Computed values

transition-state theory on optB88-vdW//r2SCAN+rVV10 gives the reaction [C2H3O2]* + WF6 → F* + [C2H3O2]WF5* at a full inhibitor layer of acetic acid (bound by AcOH → C2H3O2* + ½ H2; 7.4 per nm²) on bare W(110) (1.48 nm² cell, gas at 10 Pa) (remark: not checked against measurements; a higher saddle may lie on the way; its electronic state is in doubt; the adsorbed precursor is ionized, so this holds only at about one per cell; the product can fall back, so it assumes a further step that takes 1 s; with estimated vibrations) a log10 of the site-normalised net rate (s⁻¹) at 250 °C, parallel reactions not considered of -24.0, a log10 of the site-normalised net rate (s⁻¹) at 400 °C, parallel reactions not considered of -18.8 and a log10 of the site-normalised net rate (s⁻¹) at 550 °C, parallel reactions not considered of -15.6.